{"formula": "decomposition of SiH₃CH₃* to SiH₂CH₃* + H* over silicon-terminated Mo₃Si(110) with preadsorbed carbon (11.1 atoms/nm²)", "case": "slab area 1.35 × 10⁻¹⁴ cm² per cell", "xc": "RPBE//rev-vdW-DF2", "remark": "the layer has a lower arrangement that the search missed; the surface itself rearranges; counts from the reactant's rearranged layer; may include a further rebuilding of the surface; any barrier to entering the layer is left out", "energy of the activated complex relative to the reactant in the gas phase [eV]": 0.79}
{"formula": "Si₂H₆(ads) → SiH₃SiH₂(ads) + H(ads) on Ru(0001) at a Cl precoverage of 5.9 nm⁻²", "case": "slab area 1.02 × 10⁻¹⁴ cm² per cell", "xc": "RPBE//rev-vdW-DF2", "energy of the activated complex relative to the reactant in the gas phase [eV]": -1.19}
{"formula": "reaction AlH₃(N(CH₃)₃)* → AlH₃* + N(CH₃)₃* on Mo(110) carrying 5.3 preadsorbed Br per nm²", "case": "slab area 1.12 × 10⁻¹⁴ cm² per cell", "xc": "rev-vdW-DF2", "remark": "this method missed its lab check on clean surfaces' barriers; the layer rearranges into a higher form than its reference, and a lower one may exist; only an estimate, as no saddle converged", "energy of the activated complex relative to the reactant in the gas phase [eV]": -1.11}
{"formula": "reaction IrCp(CO)2* → Ir(cyclo[CCHCHCHCH])(CO)2* + H* on Ir(111) precovered with 1.9 (Cp) per nm²", "case": "slab area 1.61 × 10⁻¹⁴ cm² per cell", "xc": "rev-vdW-DF2", "remark": "this method missed its lab check on clean surfaces' barriers; the layer has a lower arrangement that the search missed", "energy of the activated complex relative to the reactant in the gas phase [eV]": -2.49, "transition-state destabilization relative to the clean surface, both energies referenced to the gas (positive = less stable) [eV]": 0.37}
{"formula": "loss of one F atom from adsorbed SiF₃CH₃ to the Pt(111) surface, leaving SiF₂CH₃* and F*", "xc": "RPBE//rev-vdW-DF2", "energy of the activated complex relative to the reactant in the gas phase [eV]": 1.82}
{"formula": "loss of CH₃ from adsorbed Ti(CH₃)Cl₃, giving TiCl₃* and CH₃*, on Al-terminated Al₃Ti(110) already carrying 7.1 CH₃ per nm²", "case": "slab area 1.4 × 10⁻¹⁴ cm² per cell", "xc": "optB88-vdW//rev-vdW-DF2", "remark": "the same calculation in rev-vdW-DF2 missed its lab check on clean surfaces' barriers; the layer has a lower arrangement that the search missed; the saddle has no imaginary mode on a rigid slab; the program warned about an electronic state; the search may have missed a lower arrangement of the layer; the layer is metastable; a lower path may have been missed", "energy of the activated complex relative to the reactant in the gas phase [eV]": 0.88}
{"formula": "SiH₂Cl₂(ads) → SiH₂Cl(ads) + Cl(ads) on Si-terminated TaSi₂(10-12), CH₃O-precovered at 7.9 nm⁻²", "case": "slab area 1.53 × 10⁻¹⁴ cm² per cell", "xc": "RPBE//rev-vdW-DF2", "remark": "the layer has a lower arrangement that the search missed; the saddle has no imaginary mode on a rigid slab; the surface itself rearranges; counts from the reactant's rearranged layer; the top may be too high, as its layer is in a higher form than the reactant's; the search may have missed a lower arrangement of the layer; may include a further rebuilding of the surface; a lower path, on which other bonds change too, may exist; the barrier may be too low, as DFT didn't follow the whole path", "energy of the activated complex relative to the reactant in the gas phase [eV]": 2.43}
{"formula": "RhF₆(ads) → RhF₅(ads) + F(ads) on Rh(111) at a H precoverage of 9.9 nm⁻²", "case": "slab area 1.01 × 10⁻¹⁴ cm² per cell", "xc": "r2SCAN+rVV10//rev-vdW-DF2", "remark": "the same calculation in rev-vdW-DF2 missed its lab check on clean surfaces' barriers; the energy of spin polarization is rev-vdW-DF2's; any barrier to entering the layer is left out; the slab's lower magnetic state isn't used", "energy of the activated complex relative to the reactant in the gas phase [eV]": -3.89}
{"formula": "SiBr₃CH₃(a) → SiBr₂CH₃(a) + Br(a) on the Si-terminated (110) face of Mo₅Si₃", "xc": "RPBE//rev-vdW-DF2", "remark": "DFT didn't follow the whole path", "energy of the activated complex relative to the reactant in the gas phase [eV]": 1.11}
{"formula": "the reaction AlCl3* → AlCl2* + Cl* on Al-terminated θ-CuAl2(001) precovered with 6.8 I per nm²", "case": "1.46 nm² cell", "xc": "optB88-vdW//rev-vdW-DF2", "remark": "the same calculation in rev-vdW-DF2 missed its lab check on clean surfaces' barriers; the saddle has no imaginary mode on a rigid slab; the surface itself rearranges; the layer rearranges into a higher form than its reference, and a lower one may exist; any barrier to entering the layer is left out", "energy of the activated complex relative to the reactant in the gas phase [eV]": 0.24}
{"formula": "the reaction Ta(CH3)3Cl2* → Ta(CH3)2Cl2* + CH3* on Al-terminated Al3Ta(110) precovered with 17.9 Ta per nm²", "case": "1.4 nm² cell", "xc": "rev-vdW-DF2", "remark": "this method missed its lab check on clean surfaces' barriers; DFT didn't follow the whole path; further bonds break past the saddle", "energy of the activated complex relative to the reactant in the gas phase [eV]": -5.17}
{"formula": "reaction SiH3N(CH3)2* → N(CH3)2* + SiH3* on Si-terminated C54-TiSi2(111) precovered with 3.9 (Cp) per nm²", "case": "slab area 1.82 × 10⁻¹⁴ cm² per cell", "xc": "r2SCAN+rVV10//rev-vdW-DF2", "remark": "the same calculation in rev-vdW-DF2 missed its lab check on clean surfaces' barriers; the layer has a lower arrangement that the search missed; the surface itself rearranges; the layer rearranges into a higher form than its reference, and a lower one may exist; getting through the layer probably has a higher barrier", "energy of the activated complex relative to the reactant in the gas phase [eV]": 0.69}